Computed values

We ran an NMR calculation (GIPAW in r2SCAN-L) on Na3GeTaSi3O12 in Ia-3 (element: Si) and found that its largest ²⁹Si shielding span is 47 ppm.